{"formula": "ordered In0.875Ga0.125As0.125Sb0.875", "sg": "Cm, no. 8", "case": "As(In)^{×} center (site 7 of 7), periodic cell with 48 atoms", "xc": "PBEsol", "average outward displacement of the defect's nearest neighbors [Å]": -0.028, "largest host-atom relaxation distance [Å]": 0.037}
{"formula": "In2Au4SbBi", "sg": "I4/mmm, no. 139", "case": "v(In)^{×} center, periodic cell with 32 atoms", "xc": "r²SCAN", "average outward displacement of the defect's nearest neighbors [Å]": -0.616, "largest host-atom relaxation distance [Å]": 1.456}
{"formula": "SrAgSi", "sg": "P63/mmc, no. 194", "case": "Ag(Si)^{×} center, periodic cell with 24 atoms", "xc": "r²SCAN", "average outward displacement of the defect's nearest neighbors [Å]": 0.192, "largest host-atom relaxation distance [Å]": 0.192}
{"formula": "Mg2VO3", "sg": "Immm, no. 71", "case": "Va(O)^{×} center (site 2 of 2), periodic cell with 48 atoms", "xc": "r²SCAN", "average outward displacement of the defect's nearest neighbors [Å]": -0.021, "largest host-atom relaxation distance [Å]": 0.108}